We ran r2SCAN+rVV10//rev-vdW-DF2 on the reaction CCCC(CF2)O* → CCCC(CF)O* + F* on Al-terminated θ-CuAl2(001) (remark: the same calculation in rev-vdW-DF2 missed its lab check) and found that its transition-state energy relative to the adsorbed reactant is 0.40 eV.
When the reaction RuO(EtCp)* → RuO* + (EtCp)* on Ru(0001) is calculated with RPBE//rev-vdW-DF2 (remark: DFT didn't follow the whole path), the transition-state energy relative to the adsorbed reactant is 1.78 eV.
When the reaction SiH2F2* → SiH2F* + F* on Si-terminated tetragonal MoSi2(112) is calculated with RPBE//rev-vdW-DF2, the transition-state energy relative to the adsorbed reactant is 0.98 eV and the apparent activation energy relative to the gas-phase reactant is 1.07 eV.
We ran rev-vdW-DF2 on the elementary step *Al(N(CH3)2)3F → *Al(N(CH3)2)3 + *F over the Al-terminated Al3Ti (110) facet (remark: this method missed its lab check) and found that its transition-state energy relative to the adsorbed reactant is 0.58 eV.